First-principles data

| Crystal | Symmetry | System | Functional | Remark | Surface energy per unit area [J/m2] |
|---|---|---|---|---|---|
| Nd2Ni2In | I41/amd | (001) surface plane, no spin | r²SCAN | - | 1.1 |
| Mn2Ti3O8 | P4332 | (110) surface plane | r²SCAN | - | 0.9 |
| PbAl2O4 | Ama2 | (100) surface plane | r²SCAN | - | 1.1 |
| KNbTe2 | P63/mmc | (10-11) surface plane | r²SCAN | - | 0.4 |
| Na2Sr10Zn12O22(O2) | P1 | (1-10) surface plane | r²SCAN | may be polar | 0.9 |
| NaHfTi2Ta4Bi2 | P4/mmm | (001) surface plane | r²SCAN | - | 0.4 |
| Y4Ga2O9 | P21/c | (11-1) surface plane | r²SCAN | - | 1.2 |
| CsPd2Rh2O8 | C2/m | (100) surface plane | r²SCAN | - | 0.8 |
| ZrAgZn | P63/mmc | (10-13) surface plane | r²SCAN | - | 1.5 |
| CaLaAl3O7 | P21 | (100) surface plane | r²SCAN | - | 1.4 |
| Hf2Ta4Rh7Sb7 | P1 | (21-3) surface plane | r²SCAN | may be polar | 1.8 |
| Ca3Pd12Ag | Im-3m | (100) surface plane | r²SCAN | - | 1.4 |
| Cs2Ti2O5 | C2/m | (110) surface plane | r²SCAN | - | 0.4 |
| Zr3NS4 | R-3m | (0001) surface plane | r²SCAN | - | 0.0 |
| LaTaO4 | P21 | (100) surface plane | r²SCAN | - | 0.8 |
| SrLaZnNbO6 | P21 | (102) surface plane | r²SCAN | - | 1.2 |
| Li3Zn4VS8 | P-4 | (110) surface plane | r²SCAN | - | 0.4 |
| Hf12Ti5N18 | P-3m1 | (0001) surface plane | r²SCAN | - | 0.3 |
| MnTiN2 | Pna21 | (001) surface plane | r²SCAN | may be polar | 1.7 |
| Fe3Al4N5 | C222 | (111) surface plane | r²SCAN | - | 2.0 |
| Sn2Nb2O7 | P-1 | (110) surface plane | r2SCAN+rVV10 | - | 0.6 |
| K2BeH4 | Pnma | (102) surface plane | r²SCAN | - | 0.3 |
| Ta2Os | I4/mmm | (001) surface plane | r²SCAN | - | 3.0 |
| Gd2Ti2O7 | Fd-3m | (331) surface plane | r²SCAN | - | 1.2 |